Simulation summary

At the rev-vdW-DF2 level, the CHCCHCHCC adsorbate on Ru(10-11) shows an adsorbate net charge from Bader charge analysis of -1.36 e, an adsorption-induced work function shift Δφ for a surface area of 0.93 nm² per adsorbate of -0.54 eV and a largest harmonic frequency of the adsorbed species of 3025 cm-1.
At the rev-vdW-DF2 level, Mo(OH) on β-Mo2N(001) with both Mo and N atoms in the terminating layer shows an adsorbate net charge from Bader charge analysis of -0.03 e, an adsorption-induced work function shift Δφ for a surface area of 1.08 nm² per adsorbate of 0.15 eV and a largest harmonic frequency of the adsorbed species of 3706 cm-1.
According to rev-vdW-DF2, atomic C adsorbed on Ir(111) precovered with 3.9 C per nm² (1.03 nm² cell) (remark: the search may have missed a lower arrangement of the layer) has an adsorbate net charge from Bader charge analysis of -0.42 e, an adsorption-induced work function shift Δφ of 0.07 eV and a largest harmonic frequency of the adsorbed species of 600 cm-1.
According to r²SCAN+rVV10, Hf(OtBu)4 adsorbed on TiN(111), with a full layer of O in the places of the next N (molecularly adsorbed at 0.68 per nm²) (remark: an idealized termination; a bond of the surface opens) has a Q_Bader(adsorbate), net of 0.18 e and a ΔWF on adsorption of -2.32 eV.
At the r²SCAN+rVV10 level, OH on the clean, siloxane-closed (0001) surface of α-quartz SiO2 (molecularly adsorbed at 0.70 per nm²) (remark: a bond of the surface opens) shows a Q_Bader(adsorbate), net of -0.82 e, an adsorption-induced change in vacuum level, ΔE_vac of -0.20 eV and a magnitude of the net Hirshfeld spin moment on the adsorbate of 0.00 μ_B.
According to rev-vdW-DF2, atomic P adsorbed on Si-terminated hexagonal MoSi2(10-11) has an adsorbate net charge from Bader charge analysis of -0.86 e, an adsorption-induced work function shift Δφ for a surface area of 1.07 nm² per adsorbate of -0.01 eV and a largest harmonic frequency of the adsorbed species of 295 cm-1.
At the r²SCAN+rVV10 level, Ta(NMe2)5 adsorbed on Mo(110), with half a layer of O in threefold hollows (2×1) (molecularly adsorbed at 0.89 per nm²) (remark: at best metastable, as a reacted form is lower in r2SCAN+rVV10) shows a Q_Bader(adsorbate), net of 0.15 e and a ΔWF on adsorption of -1.36 eV.
At the r²SCAN+rVV10 level, adsorbed H2Se on a bare α-Al2O3 (0001) surface (molecularly adsorbed at 0.73 per nm²) (remark: at best metastable, as a reacted form is lower in r2SCAN+rVV10) shows a Q_Bader(adsorbate), net of 0.01 e and an adsorption-induced change in vacuum level, ΔE_vac of -0.28 eV.
At the rev-vdW-DF2 level, CHNC(CH3)NC adsorbed on the Co/Si termination of CoSi(100) shows an adsorbate net charge from Bader charge analysis of -1.08 e, an adsorption-induced work function shift Δφ for a surface area of 1.17 nm² per adsorbate of -0.62 eV and a largest harmonic frequency of the adsorbed species of 3059 cm-1.
At the rev-vdW-DF2 level, H(ads) on Rh(111) predosed with B to 23.5 atoms per nm² (surface cell area 1.57 nm²) (remark: the layer has a lower arrangement that the search missed; the search may have missed a lower arrangement of the layer) shows an adsorbate net charge from Bader charge analysis of -0.51 e, an adsorption-induced work function shift Δφ of 0.02 eV and a largest harmonic frequency of the adsorbed species of 2442 cm-1.
At the r²SCAN+rVV10 level, tBuNH2 adsorbed on bare Si(100), with buckled dimers (p(2×2)) (molecularly adsorbed at 0.85 per nm²) shows a Q_Bader(adsorbate), net of -0.03 e and an adsorption-induced change in vacuum level, ΔE_vac of -1.15 eV.
According to r²SCAN+rVV10, RuO4 on the chlorinated monoclinic HfO2 (-111) surface (Cl: 2.3 terminal, 6.9 bridging per nm²) (molecularly adsorbed at 0.76 per nm²) has a Q_Bader(adsorbate), net of -0.02 e and an adsorption-induced change in vacuum level, ΔE_vac of -0.03 eV.